Calculated properties

Q: What does LAK on r²SCAN geometries give for an O atom (bonded to 4 In; 3.41 Å from the defect) at an O vacancy holding one H (charge -1; as H on metal; the missing O was bonded to 1 In, 2 Ga and 1 Zn; nearest metals Ga at 1.6 Å, Ga at 1.6 Å, Zn at 2.1 Å, In at 2.1 Å and In at 3.7 Å) in a-InGaZnO (In:Ga:Zn = 2:1:1) (remark: such values missed their lab check; a learned potential made the glass; it may ionize in a larger cell; metals trap two of the electrons, and in HSE06 such forms are almost never as stable as charge +1; the sign means little, as η is near 1)?
A: The ¹⁷O quadrupolar coupling constant C_Q is 2.86 MHz.

Task: estimate the r²SCAN with half a core hole result for an O atom (of a hydroxyl; neighbours Ga at 1.98 Å (which has 5 O), In at 2.16 Å (6 O), In at 2.51 Å (7 O); H at 1.002 Å; 1.0 Å from the defect) at interstitial H (charge +1; as a hydroxyl; nearest metals Ga at 2.3 Å, Ga at 2.4 Å, In at 2.5 Å, Ga at 3.0 Å and In at 3.0 Å) in amorphous In-Ga-O with In:Ga = 1:2 (1 eV smearing, energy calibration from the experimental ZnO peak position) (remark: not checked against measurements; a learned potential made the glass).
Answer: oxygen K-shell absorption cross-section σ at the spectrum's only peak 1.28 Mb

Q: What does HSE06 on r²SCAN geometries give for an O atom (bonded to 3 In; 2.84 Å from the defect) at interstitial H (charge -1; as H on metal; nearest metals In at 1.8 Å, In at 2.2 Å, Zn at 2.4 Å, Ga at 3.1 Å and Ga at 3.3 Å) in amorphous InGaZnO4 (a-InGaZnO4) (remark: such values missed their lab check; a learned potential made the glass; usually not the lowest form at this charge; includes a lasting rearrangement of the glass)?
A: The ¹⁷O quadrupolar coupling constant C_Q is 4.34 MHz.

Task: estimate the HSE06 on r²SCAN geometries result for an O atom (bonded to 2 In, 1 Ga and 1 Zn; 3.31 Å from the defect) at an O vacancy (charge +2; the missing O was bonded to 2 Ga and 1 Zn; nearest metals Ga at 1.9 Å, Zn at 2.1 Å, Ga at 2.6 Å, Ga at 3.4 Å and Ga at 3.4 Å) in a-InGaZnO (In:Ga:Zn = 1:4:1) (remark: such values missed their lab check; a learned potential made the glass; includes a lasting rearrangement of the glass).
Answer: ¹⁷O quadrupolar coupling constant C_Q 4.91 MHz

Task: estimate the r²SCAN+rVV10//rev-vdW-DF2 result for the reaction Ir(Cp)* → Ir(cyclo[CCHCHCHCH])* + H* on Ir(100) (remark: this method puts whole depositions too far uphill; an adsorbate's ring lies on the surface, and has nearly left its metal).
Answer: ΔE_r (each adsorbed species calculated separately) 0.06 eV

Task: estimate the r²SCAN+rVV10 result for an orthorhombic (Pca2_1) Hf0.5Zr0.5O2(001) ferroelectric capacitor with Mo(110) electrodes at zero bias (film 8 cation planes thick, ordered alloying, bcc Mo at the film's in-plane lattice constant, sharp monodomain, cubic fluorite reference for P, Nb monolayer substituting the top electrode's film-side first plane) (remark: not checked against measurements).
Answer: up-minus-down polarization difference in n-type SBH, averaged over both electrodes 0.03 eV, ΔE (P_up state minus P_down state) 0.43 J m-2 and voltage on the top electrode that equalizes the depths of the two ferroelectric wells, to first order -0.38 V

Task: estimate the ωB97X-D3(BJ) result for gas-phase ligand exchange between WOF4 and Al(C2H5)3 to form WO(C2H5)F3 and Al(C2H5)2F.
Answer: W-C bond length in the first product (bond formed by the reaction) 2.11 angstrom, Mayer bond order (MBO) of the newly formed W–C bond in the first product 1.00, q_W (Hirshfeld, product 1) 0.90 e, Al–F internuclear separation for the new bond in the second-listed product 1.67 angstrom, Mayer bond order (MBO) of the newly formed Al–F bond in the second product 1.06 and net charge on Al in the second product from Hirshfeld population analysis 0.63 e

Q: What does r²SCAN+rVV10 give for the band of the bend of OH bonded to two Hf (one mode per cell) at the reacting site after the step O-MoF5* + H2O → O-MoF4(OH)* + HF (earlier: MoF6 binds at O-H and loses F as HF) on hydroxylated monoclinic HfO2(-111), with 2.3 terminal OH and 2.3 bridging OH per nm² (1.3 nm² cell) (remark: not checked against measurements; other bonds also changed, which the equation doesn't show; the product may have lower forms)?
A: The per-cell infrared absorption intensity for light polarized normal to the surface is 5.5 km/mol.

Task: estimate the PBEsol on HSE06 geometries result for Sr_Ga in GaN (gallium mononitride) (charge +1, spin 1, about Cs symmetry, nucleus: Ga with 4 N at 1.93 to 1.95 Å, 4.64 Å from the atom with the most spin, mean of 2 alike) (remark: rough, as it's sensitive to the k-mesh; the isotropic part lacks core polarization).
Answer: A_iso(⁶⁹Ga) -7.06 MHz and Ga-69 dipolar hyperfine constant A_dip (A∥ = A_iso + 2A_dip) 1.70 MHz

Q: What does r²SCAN+rVV10 give for a short-circuited Rh(111)/Hf0.5Zr0.5O2(111)/Rh(111) capacitor with the film in the ferroelectric Pca2_1 phase (6 cation planes thick, ordered alloy, fcc Rh strained to fit the film, abrupt single-domain model, polarization counted from cubic fluorite, with 1/2 N added for each outermost cation at its top interface, polarized away from the top interface) (remark: not checked against measurements)?
A: The ratio of the out-of-plane polarization in the middle of the film to that of the bulk is 83 %.

Q: What does hybrid DFT (HSE06) give for the SiO2/4H-SiC(1-100) interface with one nearby Si atom replaced by C (0.3 Å into the amorphous SiO2 from interface 1, at a site bonded to 1 C + 3 O, Fermi level at the VBM of 4H-SiC, against graphite and Si) (remark: one site in one model; not checked against measurements)?
A: The E^f (q = +2) is 6.05 eV, the E^f (q = +1) is 5.62 eV and the E^f (q = 0) is 5.06 eV.

Task: estimate the r²SCAN+rVV10 with HSE06 band edges result for Ru_i in Bi3SbTe6 [No. 166] (ordered alloy, elemental reference states for all atomic chemical potentials) (remark: a lower state may be missing; not checked against measurements).
Answer: E_form (E_F at midgap) 1.62 eV and lowest-formation-energy charge state at midgap 2 e

Task: estimate the optB86b-vdW on r²SCAN geometries result for La impurity in NbSi2 (niobium disilicide) [No. 180] (chemical-potential range limited by precipitation of the pure elements or by vacancies forming spontaneously, without other compounds as competing phases) (remark: the same calculation in r2SCAN missed its lab check).
Answer: activation energy for Si-vacancy-mediated diffusion at equilibrium under Nb-rich conditions, referenced to the most stable site 1.47 eV and equilibrium activation energy for diffusion by the Si vacancy mechanism, relative to its most stable site (Si-rich limit) 4.07 eV

Q: What does r²SCAN + transition-state theory give for an O2_i molecule in a-In-Ga-Zn-O at an In:Ga:Zn atomic ratio of 1:2:1 (void-adjacent site average) (remark: a learned potential made the glass; not checked against measurements; it may sooner change its charge at most sites; a lower hop is often missed; one hop doesn't show how mobile it is)?
A: The log₁₀(k/s⁻¹) of the lowest-barrier O2 migration hop at 100 °C, q = 0 is -12.2, the log₁₀(k/s⁻¹) of the lowest-barrier O2 migration hop at 250 °C, q = 0 is -5.1 and the log₁₀(k/s⁻¹) of the lowest-barrier O2 migration hop at 400 °C, q = 0 is -1.2.

Task: estimate the hybrid DFT (HSE06) result for the Ge_C–C_i center in cubic diamond (carbon) (charge +1, spin 1/2, about C1 symmetry, nucleus: C with 4 C at 1.50 to 1.56 Å, 2.28 Å from the atom with the most spin).
Answer: ¹³C hyperfine A-tensor eigenvalue closest to zero 28.0 MHz, A(¹³C) principal value (second largest in magnitude) 28.5 MHz, A(¹³C) principal value (largest in magnitude) 44.0 MHz and core spin-polarisation contribution to the ¹³C Fermi contact term -4.68 MHz

Q: What does rev-vdW-DF2 give for solid Cr(C10H9)2 (C10H9 has SMILES Cc1ccc2cccc[c-]12) (molecular crystal in the P21/c structure, primitive cell of 4 formula units)?
A: The density ρ is 1.438 g/cm3 and the unique-axis cell parameter is 9.747 angstrom.

Q: What does ωB97M-V/SMD//B3LYP-D4 give for Si–Si bond rupture in aqueous medium with F⁻ as the etching species (silicon represented by the cluster SiF3–SiH2SiH3) (3 additional explicit water molecules, 1 M etchant, associative mechanism) (remark: this method missed its lab check)?
A: The electronic energy of the post-reactive complex measured from the reactants at infinite separation is -201.0 kJ mol⁻¹.

Q: What does PBE0-D4//rev-vdW-DF2 give for solid Ga2(C4H7O3)2(Me)4 (C4H7O3 has SMILES COC(=O)C(C)[O-]) (molecular P21 phase with a 2-formula-unit primitive cell) (remark: the same calculation in rev-vdW-DF2 missed its lab check on differences between like compounds; melting and decomposition are ignored; this method overstates metal-organics' vapor pressures, on average over tenfold)?
A: The log10(p_vap/Pa) at 25 °C is -0.1, the log10(p_vap/Pa) at 50 °C is 1.3, the log10(p_vap/Pa) at 100 °C is 3.6, the log10(p_vap/Pa) at 150 °C is 5.3 and the temperature giving 1 Torr saturation vapor pressure over the solid is 339 K.

Task: estimate the r²SCAN+rVV10 result for wurtzite GaN alloyed with Zn and Hf at 8.33% and 8.33% of the cation sites, respectively (biaxially strained (+2%) (0001) film, single Ga40Zn4Hf4N48 SQS, coherent polarization reversal through the layered hexagonal phase) (remark: this method missed its lab check; real films switch at far lower fields).
Answer: intrinsic switching field from the maximum slope of the energy path, forward 29.9 MV/cm and ideal coercive field from the steepest point of the switching energy profile, backward 30.0 MV/cm

Q: What does r²SCAN-D4//ωB97X-D3(BJ) give for gaseous NbCl5(NCMe) (name: (acetonitrile)pentachloroniobium) (remark: not checked against measurements)?
A: The vertical IP is 9.52 eV, the IP_ad is 9.14 eV, the EA_v is 2.01 eV and the negative-ion vertical detachment energy (ion made up of loosely held fragments) is 3.46 eV.

Task: estimate the PBEsol at r²SCAN's lattice result for C on O's site next to Ga on Hf's site in HfZrO4 [Pc] (polar orthorhombic phase, Hf and Zr in alternate (001) planes, charge +3, at a 3-fold site of O, C1 symmetry, local vibrational mode: the 3rd highest of 4) (remark: its lab check passed, but had no case like this; the structure may be metastable in r2SCAN).
Answer: vibrational frequency in the harmonic approximation 893 1/cm

Task: estimate the rev-vdW-DF2 result for AlH(CH3)2 adsorbed on Al-terminated γ-TiAl(110) precovered with 10.2 CH3 per nm² (1.37 nm² of surface per periodic cell) (remark: the surface itself rearranges; an adsorbed state may be short-lived; it may split as it lands; the layer has a lower arrangement that the search missed; may include a further rebuilding of the surface).
Answer: net atoms-in-molecules (AIM) charge of the adsorbate -0.01 e, work function shift upon adsorption 0.30 eV and wavenumber of the stiffest harmonic adsorbate mode 3013 1/cm

Task: estimate the DFT (r2SCAN) result for Nb on Al's site in luzonite Ga3AlAs4 [P-43m] (an ordered alloy).
Answer: nearest-neighbor Nb-As distance (charge state +2) 2.50 angstrom, Δr(Nb) from the lattice site, q = +2 0.03 angstrom, nearest-neighbor Nb-As distance (charge state +1) 2.53 angstrom, Δr(Nb) from the lattice site, q = +1 0.02 angstrom, nearest-neighbor Nb-As distance (charge state 0) 2.55 angstrom and Δr(Nb) from the lattice site, q = 0 0.01 angstrom

Task: estimate the ωB97X-D3(BJ) result for the gas-phase ligand exchange Ti(N(CH3)2)2Cl2 + AlH3 → TiH(N(CH3)2)2Cl + AlH2Cl.
Answer: Ti-H bond length in the first product (bond formed by the reaction) 1.70 angstrom, Mayer bond order (MBO) of the newly formed Ti–H bond in the first product 0.93, q_Ti (Hirshfeld, product 1) 0.43 e, Al–Cl internuclear separation for the new bond in the second-listed product 2.10 angstrom, Mayer bond order (MBO) of the newly formed Al–Cl bond in the second product 1.18 and net charge on Al in the second product from Hirshfeld population analysis 0.52 e